SG4 gives tetragonal LaSbO4 [I41/a, tetragonal] a V/N of 14.1 Å³/atom. vdW-DF3-opt2 predicts that trigonal PbGeTe3 [P-31m, trigonal] has a ΔEf of -0.13 eV/atom.